DFT-PBEsol predicts that Se on the S site (SeS) in lanthanum fluoride sulfide (LaSF) (#62) (12.5% Se doping) has a lattice parameter a of 6.851 angstrom, a unit-cell parameter b of 4.181 angstrom, a unit cell dimension c of 9.269 angstrom, an average of the 11 shortest interatomic distances from the doping site of 3.273 angstrom and a relative change in volume per atom of 1.168 %.

PBEsol+DMFT gives Cr2CO (#63) a maximum PM-phase persistent d-shell moment of 1.051 μ_B, a maximum short-time (τ = 0) d-shell moment of 2.165 μ_B and a mass enhancement factor of 2.272.

hybrid DFT (HSE06) gives Ru on the W site (RuW) (4-fold site) in lanthanum(III) tungstate (La2W3O12) (#15) (1 of 6 replaced) a lattice parameter a of 7.938 angstrom, a unit-cell parameter b of 11.93 angstrom, a unit cell dimension c of 11.64 angstrom, an average of the 4 shortest interatomic distances from the doping site of 1.756 angstrom and a relative change in volume per atom of -0.204 %.

hybrid DFT (HSE06) predicts that a sheet of CrAlSe3 (Cmc21) (1 layer) has a net spin moment of 0.60 μ_B/atom.

r²SCAN-L gives Ag6Al (#148) an average DOS within approximately ±0.4 eV of the Fermi level of 0.289 states/eV per atom.

hybrid DFT (HSE06) predicts that the (100) surface plane of Mn5ZnGa2 (#139) (9.4 Å thick film) has a net spin moment of 2.28 μ_B/atom.

hybrid DFT (HSE06) predicts that Sc on the Y site (ScY) in Y3Rh2NiIn3 (#157) (1 of 9 replaced) has an average DOS within approximately ±0.4 eV of the Fermi level of 0.506 states/eV per atom.

DFT (r2SCAN) predicts that a neutral vacant H site (VH) in Ni2H (#164) (27-atom host supercell) has a mean outward NN displacement Δr around the defect of -0.033 angstrom and a maximum displacement of a host atom from its unrelaxed position of 0.033 angstrom.